Within HSE06+SOC, trigonal TiPt2S5Se (P3m1) is found to have a theoretical direct gap E_g,dir of 0.756 eV.

tetragonal BaMgAsBr (P4/nmm) (under biaxial strain of +2% in the (110) plane) was studied in DD-r2SCANH+SOC, where its theoretical direct gap E_g,dir equals 2.477 eV.